Q: What does r2SCAN give for an O vacancy near the SiO2/Si0.75Ge0.25(001) interface, Si0.75Ge0.25 coherently strained to Si (2.0 Å into the amorphous SiO2 from interface 1, total charge 0, reaction: Si-Si + H2 → Si-H + H-Si) (remark: one path at one site in one model; may include a change elsewhere in the stack; the reactants have a lower arrangement; not checked against measurements)?
A: The energy barrier from the initial state to the transition state is 1.80 eV and the reaction energy is -0.57 eV.

Task: estimate the r2SCAN-D4//ωB97X-D3(BJ) result for the reaction RhCl(PF3)(g) → RhCl(g) + PF3(g) (remark: not checked against measurements; a ground state's spin is unsure).
Answer: bond dissociation energy (BDE) at 0 K 2.15 eV

Task: estimate the rev-vdW-DF2 result for CHCCCH2CHC adsorbed on Ir(111).
Answer: Bader net charge Q_ads -0.70 e, work function change upon adsorption at one adsorbate per 1.03 nm² -0.99 eV and maximum harmonic vibrational wavenumber of the adsorbate 3052 1/cm

Task: estimate the r2SCAN+rVV10 result for HBr-adsorbed β-Ga2O3(010) (rearranged, initially clean, 0.7 molecules/nm²) (1.37 nm² supercell).
Answer: valence band maximum of the slab's upper half relative to vacuum -7.09 eV and E_LUMO − E_vac for the upper half of the slab -4.47 eV